According to SevenNet-0+D3(BJ) (machine-learned potential), CaMgSeS (space group Amm2) has a highest zone-centre vibration of the computed cell of 332.9 cm⁻¹.